DFT results

rev-vdW-DF2//r2SCAN+rVV10 run on structurally rearranged, initially clean (001) face of monoclinic HfO2 with 2.8 oxygen atoms per square nanometer each replaced by 2 F, reaction O(surface) + F2(g) → 2 F(surface) + 1/2 O2(g), lateral cell area of 1.05 nm² (remark: not checked against measurements) finished: average reaction energy from zero to this coverage = -5.56 eV